Calculated properties

We ran r2SCAN on HSE06 geometries on Nb incorporated on the Zr sublattice neighboring an interstitial F atom in monoclinic zirconium(IV) oxide (charge +1, spin 1/2, about C1 symmetry, nucleus: Zr with 7 O at 2.05 to 2.28 Å, 3.03 Å from the atom with the most spin) (remark: a lower, rearranged state exists; the isotropic part lacks core polarization; in a test radical the isotropic part was over 25% off the all-electron value) and found that its ⁹¹Zr anisotropic hyperfine coupling constant b (A∥ = a + 2b) is 0.18 MHz.
We ran PBEsol on HSE06 geometries on Ag incorporated on the Hf sublattice in hafnium zirconate [Pc, No. 7] (polar orthorhombic phase, Hf and Zr in alternate (001) planes, charge 0, spin 1/2, about C1 symmetry, nucleus: Zr with 7 O at 2.02 to 2.27 Å, 2.1 Å from the atom with the most spin) (remark: hardly checked against measurements for such a metal; the isotropic part lacks core polarization) and found that its ⁹¹Zr anisotropic hyperfine coupling constant b (A∥ = a + 2b) is -0.17 MHz.
We ran HSE06 on La incorporated on the Zr sublattice neighboring N incorporated on the O sublattice in zircon (ZrSiO4) (charge +1, spin 1/2, about C1 symmetry, nucleus: Zr with 8 O at 2.08 to 2.33 Å, 4.25 Å from the atom with the most spin) (remark: a lower, rearranged state exists; the isotropic part lacks core polarization) and found that its ⁹¹Zr anisotropic hyperfine coupling constant b (A∥ = a + 2b) is -2.39 MHz.